First-principles data

rev-vdW-DF2 predicts that the transition state for diffusion of F into the Si-terminated IrSi(011) surface (axes b < a < c, the most weakly bound atom of an adsorbed layer of 5.1 F atoms/nm² (4 per cell), with the others left on the surface, between its most stable site up to 2.15 Å deep and that 2.15 to 4.3 Å deep) (remark: a whole plane shifted sideways, so it may depend on the slab's size) has a signed vertical distance of F above the clean slab's top atoms of -2.69 Å, a F–Si nearest-neighbour distance of 1.68 Å, a distance d_F–F to the nearest neighbouring F of the overlayer of 5.25 Å and an AIM atomic charge q_F of -0.86 e.